Calculated properties

We ran r2SCAN ΔSCF on r2SCAN+rVV10 geometries on an I atom (in I3Si; bonded to Si) of reacted SiI4 (split into I3Si (on Ti) and I (on Ti)) on bare TiN(100) (coverage 0.86 per nm²) (remark: not checked against measurements; other products may be lower; a charge-transfer final state, so the main line may lie higher) and found that its BE(I 3d5/2) + Φ(adsorbate-free surface) − BE(I 3d5/2, I bonded to Si in SiI4 gas) is -3.61 eV and its I 3d5/2 BE shift due to final-state effects, referenced to I bound to Si in SiI4 vapor (WF of the adsorbate-free surface added to the BE) is -1.77 eV.